{"compound": "eta2-AlCu", "system": "neutral copper monovacancy (site 1 of 3), supercell of 30 atoms", "method": "PBEsol", "density of states within about 0.4 eV of the Fermi level [states/eV per atom]": 0.211}
{"compound": "TaPtSSe3", "space_group": "P3m1", "system": "neutral interstitial hydrogen atom, supercell of 24 atoms", "method": "r2SCAN+D3(BJ)", "largest shift of a host atom [Å]": 0.401}